| Compound | Symmetry | measured | Functional | Energy of formation [eV per atom] |
|---|---|---|---|---|
| nevskite (BiSe) | P$\bar{3}$m1, #164 | formation enthalpy = -46.1 kJ/mol (298.15 K) | PBE+D3(BJ) | -0.3 |